Calculated properties

Formula, System, Theory, Remark, "Reaction energy to the adsorbed products, relative to the separated reactants [eV]"
bare Ru(0001), "reaction RuO4 → RuO3* + O* at a full inhibitor layer of hexanethiol (bound by HexSH → C6H13S* + ½ H2; 5.7 per nm²), 1.57 nm² cell", r2SCAN+rVV10, "not checked against measurements; other bonds change too; the inhibitors move aside, over an unknown barrier", -3.62